Task: estimate the DFT (PBE) result for SnSi5C6 (space group P3m1) (-1.2% biaxial strain in the (0001) plane).
Answer: hole mass (harmonic mean over directions) 0.611 m_e, energy relative to the unstrained cell 5.458 meV/atom and mean in-plane stress, positive in tension -6.383 GPa

Q: What does rVV10 give for PbZnSeTe (space group R3m)?
A: The computed smallest direct gap is 1.101 eV.